formula, symmetry, theory, result
Sr2ScPt4Ge3, P-4m2, r²SCAN, avg. Bader vol. (Sr) 17.8 Å³; avg. Bader vol. (Sc) 11.4 Å³; avg. Bader vol. (Pt) 25.6 Å³; avg. Bader vol. (Ge) 17.6 Å³
C11H19ClNNbOSi, P-1, r2SCAN+rVV10, avg. Bader vol. (Cl) 34.5 Å³